Simulation summary

compound; symmetry; theory; remark; hole eff. mass (directional harmonic avg.) [m0]
hexagonal CaCsCO3F; P-6m2; mBJ; doubtful; 2.232
orthorhombic Zn2CdMgO4; Amm2; LDA; -; 0.452
orthorhombic IrAsTe; Pmn2_1; LAK; doubtful: the gap is so narrow that the bands may be inverted; 0.267
tetragonal Al3GaAs2Sb2; P-4m2; SCAN+rVV10; -; 0.180
BaGa2B2O7; R32; r2SCAN; doubtful; 8.695
trigonal Ca2SrF6; P-31m; LDA; doubtful; 3.296
monoclinic ThCdBr6; C2/m; r2SCAN+D3(BJ); -; 1.748
rhombohedral Cd2SrAs2O8; R-3; r2SCAN; doubtful; 4.096